Computed values

Formula; Space group; Functional; Principal component of the electric field gradient at the platinum site [×10²¹ V/m²]; η of the EFG at Pt
Mg-Pt-Cu compound Mg₂PtCu; I4̄m2, tetragonal; r2SCAN; -15.8; 0.00